Within hybrid DFT (HSE06), H_i close to the Si(111)–SiO2 boundary (5.3 Å into the amorphous SiO2 from interface 2, bonded to 1 O at charge +1, bonded to 1 Si at charge -1) (remark: one site in one model; one charge is only metastable; this method missed its lab check) is found to have a (+1/0) charge transition level above the Si VBM of 1.51 eV, an Ec − E(+1/0), Si of -0.38 eV, an ε(+1/0) − E_VBM, a-SiO2 of 5.09 eV and a (+1/0) charge transition level below the CBM of amorphous SiO2 of 2.38 eV.